First-principles data

unsupported 2-cation-layer (100) slab cleaved from ferroelectric o-HfO₂ (Pca21), polar c axis, optimized in-plane lattice constants, as-cut surface areas used, unpassivated; PBEsol on r²SCAN+rVV10 geometries (remark: not checked against measurements); energy of the crystal that it was cut from relative to the bulk monoclinic (P21/c) phase: 60.0 meV per cation
a free-standing (100) film of 6 cation layers cut from polar orthorhombic (Pca21) Hf0.5Zr0.5O2, polar axis c, Hf and Zr in alternate planes, in-plane lattice relaxed, with areas as cut, bare, faces named by its polarization as cut; HSE06 on r²SCAN+rVV10 geometries (remark: not checked against measurements); energy of the crystal that it was cut from relative to the bulk monoclinic (P21/c) phase: 66.5 meV per cation
unsupported (101) nanosheet comprising 5 cationic layers of orthorhombic Pbcn-ZrO₂, pristine surface, indexed using lattice parameters 5.0, 5.6 and 5.2 Å; PBEsol on r²SCAN+rVV10 geometries (remark: not checked against measurements); energy of the crystal that it was cut from relative to the bulk monoclinic (P21/c) phase: 159.5 meV per cation